At the r2SCAN on HSE06 geometries level, Zn on Ga's site in wurtzite GaN (P63mc) (charge 0, spin 1/2, about Cs symmetry, nucleus: Ga with 4 N at 1.93 to 1.96 Å, 5.0 Å from the atom with the most spin, mean of 2 alike) shows a quadrupole coupling eQVzz/h of ⁶⁹Ga of -5.04 MHz and a net spin on the atom (in its Voronoi cell) of 0.002 electrons.

At the HSE06 level, a gallium vacancy (V_Ga) in β-Ga₂O₃ (C2/m) (charge +2, spin 3/2, on the Ga site with 4 O at a mean 1.84 Å, about C1 symmetry, nucleus: Ga with 6 O at 1.90 to 2.11 Å, 1.98 Å from the atom with the most spin) (remark: a lower, rearranged state exists; the state is in doubt; the ground state is unsure) shows a quadrupole coupling eQVzz/h of ⁶⁹Ga of 17.8 MHz, a field-gradient asymmetry η of 0.18, a net spin on the atom (in its Voronoi cell) of -0.007 electrons, a net s spin on the atom (in its PAW sphere) of -0.005 electrons, a net p spin on the atom (in its PAW sphere) of -0.008 electrons and a net d spin on the atom (in its PAW sphere) of 0.001 electrons.